ZnMg₃Si₄O₁₂ in C2; GGA-PBEsol (remark: doubtful: the cell and its end members may not have kept one structure); energy of mixing from MgSiO3 and ZnSiO3 in the C2/c structure: -0.845 meV/atom